trigonal Sr5BiCuTi5O18 (space group P3, no. 143) was studied in HSE06, where its calculated energy band gap equals 2.09 eV.